## a-InGaZnO₄, Zn atom (bonded to 4 O; 3.09 Å from the defect) at interstitial H (charge +1; as a hydroxyl; nearest metals Ga at 2.5 Å, Zn at 2.6 Å, Zn at 2.7 Å, In at 2.7 Å and Zn at 3.1 Å)
r²SCAN results
remark: such values missed their lab check; a learned potential made the glass
zinc-67 quadrupolar coupling C_Q: 17.2 MHz
asymmetry parameter η of the electric field gradient tensor: 0.44